Calculated properties

Within r2SCAN+rVV10, As4S3 in #166 is found to have a formation energy of -0.1 eV per atom. Ti3Ta3Si4 in Amm2 was studied in DFT-PBEsol, where its formation energy equals -0.8 eV per atom. A two-dimensional (2D) nanosheet of AmOBr (+0.75% biaxial strain in its plane) was studied in PBEsol+U, where its largest spin moment on one atom equals 5.362 μB, its energy relative to the unstrained cell equals 1.012 meV/atom and its mean in-plane stress, positive in tension equals 0.898 N/m. Pd5PbP in #123 was studied in PET-OMAD-S (machine-learned potential), where its formation energy equals -0.5 eV per atom. MnNi5 in #65 was studied in MACE-MPA-0 (machine-learned potential), where its volume equals 11 Å³ per atom. Within PET-OMat-S (machine-learned potential), La3Cu7Pd2 in #166 (remark: without LO-TO splitting) is found to have a highest zone-center phonon of 200 cm⁻¹. Within DFT-PBEsol, Sc5PSe4 in I4/m (at 2 GPa) is found to have a density of states within about 0.2 eV of the Fermi level of 0.496 states/eV per atom. Within hybrid DFT (HSE06), MoTa2SnSe8 in #10 is found to have a computed band gap of 0.0 eV. Within PET-MAD-S 1.6 (machine-learned potential), a two-dimensional (2D) nanosheet of ZrSnSe4 (-1% biaxial strain in its plane) is found to have an energy relative to the unstrained cell of 2.028 meV/atom and a mean in-plane stress, positive in tension of -0.778 N/m. Within DFT-PBEsol, Pd6Si in #123 (at 2 GPa) is found to have a volume of 15 Å³ per atom. RuCu3Al5 in #119 (-2.4% uniaxial strain along [100]) was studied in PBEsol+DMFT, where its largest lasting moment of a d shell in the paramagnet equals 0.235 μB, its largest instantaneous moment of a d shell equals 1.514 μB and its mass enhancement of the quasiparticles equals 1.145. Ca2SnSiP4 in #82 was studied in SOGGA11 (remark: doubtful: it relaxed to a cell whose proportions differ from the given one's by over 8%), where its volume equals 24 Å³ per atom. Within DFT (r2SCAN), SrZrO3 in #63 (at 7.5 GPa) is found to have a longest distance from Zr to its first shell of neighbours of 2.075 Å and a change in volume of -4.197 %. Within PET-MAD-S 1.6 (machine-learned potential), CsHgAlP2 in C2/m (remark: without LO-TO splitting) is found to have a highest zone-center phonon of 447 cm⁻¹. Ni3AuCu2Sn2 in #38 was studied in DFT (r2SCAN), where its volume equals 14 Å³ per atom. Within DFT (r2SCAN), SrTlO6Cl in #149 is found to have an electron effective mass of 0.46 electron masses. AuAlS2 in #160 was studied in DFT-PBEsol, where its computed smallest direct gap equals 1.157 eV. Within DFT (r2SCAN), Y2Ru2O7 in #227 (-2% biaxial strain in the (001) plane) is found to have a density of 6.370 g/cm³, a mean distance to the nearest neighbour of 2.042 Å, a shortest distance from O to its first shell of neighbours of 1.986 Å, a longest distance from O to its first shell of neighbours of 2.184 Å and a strain normal to the (001) plane of 1.762 %. Pb3MgS4 in #65 was studied in MACE-MPA-0 (machine-learned potential), where its formation energy equals -0.7 eV per atom. In2Al5As6Sb in R3m (+1.5% uniaxial strain along [1-100]) was studied in DFT-PBEsol, where its energy relative to the unstrained cell equals 1.227 meV/atom and its uniaxial stress, positive in tension equals 1.181 GPa. ScS4 in #124 was studied in WC, where its formation energy equals -0.9 eV per atom. 6R-TaSe2 in #160 (at 1.5 GPa) was studied in r2SCAN+D3(BJ)-ATM, where its density of states within about 0.2 eV of the Fermi level equals 0.579 states/eV per atom. ZnIn2SnAs4 in #121 was studied in SG4, where its volume equals 27 Å³ per atom. Within rev-vdW-DF2, B4N2PSb in R3m is found to have a formation energy of 0.1 eV per atom. Within vdW-DF-cx, BaMn2Pb2 in #139 (on the lattice of BaMn2Sn2) is found to have a computed band gap of 0.0 eV. Within HISS, V4O9 in #62 (+1% uniaxial strain along [010]) is found to have a largest spin moment on one atom of 0.830 μB, an energy relative to the unstrained cell of 1.033 meV/atom and a uniaxial stress, positive in tension of 2.878 GPa. Ti2Fe2RhCuAl2 in P-4m2 was studied in hybrid DFT (HSE06) (remark: doubtful: it includes the strain energy of another functional's geometry), where its formation energy equals -0.4 eV per atom. Within DFT-PBEsol, Cu2CdSnS3Se in #9 is found to have a volume of 22 Å³ per atom. NiFe3O6 in Cmmm (-4.5% uniaxial strain along [001], other dimensions held) was studied in DFT (r2SCAN), where its magnetic moment equals 0.5 μB per atom. C10H12N2 in #2 was studied in rVV10 (remark: without LO-TO splitting), where its highest zone-center phonon equals 3185 cm⁻¹. InGa3BP5 in R3m (-2.25% biaxial strain in the (11-20) plane, other dimensions held) was studied in BEEF-vdW, where its computed band gap equals 0.2 eV. NaAuTeSe2 in #15 was studied in DFT-PBEsol (remark: without LO-TO splitting), where its highest zone-center phonon equals 233 cm⁻¹.